DFT results

1. tetragonal TiCo5As (P4/mmm, tetragonal): PBEsol total magnetic moment per atom 0.44 μB/atom
2. Fe4PtPd (F-43m), +1% uniaxial strain along [001]: BEEF-vdW total magnetic moment per atom 1.71 μB/atom
3. cubic FeCo2Pb (Fm-3m, cubic): BEEF-vdW total magnetic moment per atom 1.46 μB/atom
4. rhombohedral Mg2LaNi9 (R-3m, rhombohedral): PBEsol+U+SOC (remark: doubtful) total magnetic moment per atom 0.16 μB/atom
5. A-type gadolinium oxide, +3.6% shear, axes [11-20] and [1-100]: HSE06 total magnetic moment per atom 2.80 μB/atom
6. rhombohedral CrBiTe2 (R-3m, rhombohedral): LDA total magnetic moment per atom 0.00 μB/atom
7. tetragonal Mo2Mn (I4/mmm, tetragonal): HSE06 (remark: not the ground state) total magnetic moment per atom 0.94 μB/atom
8. orthorhombic IrCo3Ni (Imm2, orthorhombic), +2% equibiaxial strain in (010), other strain components zero: PBEsol total magnetic moment per atom 0.00 μB/atom
9. hexagonal Co4PdCu (P-6, hexagonal): r2SCAN total magnetic moment per atom 1.28 μB/atom
10. orthorhombic MnFe3 (Pmma, orthorhombic): r2SCAN total magnetic moment per atom 1.97 μB/atom
11. RuF2Cl2 (Cmmm), on the lattice of RuF2Br2: HISS total magnetic moment per atom 0.40 μB/atom
12. monoclinic HgMnSSe (Cm, monoclinic), in the unit cell of HgZnSSe: HSE06 total magnetic moment per atom 1.25 μB/atom
13. AgFe2SbTe4 (Aem2), +1.2% biaxial strain in the (001) plane: PBEsol total magnetic moment per atom 0.03 μB/atom
14. tetragonal Hf5Mn4Cu (P4/mmm, tetragonal), [110] axis strained uniaxially by -1.2%: HSE06 total magnetic moment per atom 0.46 μB/atom
15. Cr3Ge (Fm-3m), -1% biaxial strain in the (111) plane: HSE06 total magnetic moment per atom 0.50 μB/atom
16. rhombohedral Ta2CrMn3 (R-3m, rhombohedral), parallel spin alignment: r2SCAN+SOC total magnetic moment per atom 0.68 μB/atom
17. tetragonal UIr2Ge2 (I4/mmm, tetragonal), ε_biax = +1% in the (001) plane: HSEsol (remark: not the ground state) total magnetic moment per atom 0.42 μB/atom
18. cubic Mn2Hg2OF6 (Fd-3m, cubic): r2SCAN total magnetic moment per atom 0.88 μB/atom
19. α-Sr2CrO4, uud state: r2SCAN-L total magnetic moment per atom 0.07 μB/atom
20. rhombohedral In2Ti2Al3Sb7 (R3m, rhombohedral): HSE06 total magnetic moment per atom 0.14 μB/atom
21. ScNiNO (Pmmm): r2SCAN-L total magnetic moment per atom 0.00 μB/atom
22. CoPt4Ni3 (I4/mmm), at 1.5 GPa: optPBE-vdW total magnetic moment per atom 0.66 μB/atom
23. trigonal Na2SrMnP2O8 (P-3m1, trigonal), in the unit cell of Na2BaMnP2O8: r2SCAN total magnetic moment per atom 0.36 μB/atom
24. BaVAs2O8 (C2/m): MVS (remark: doubtful: the result may have an error that comes from the set-up or the analysis) total magnetic moment per atom 0.08 μB/atom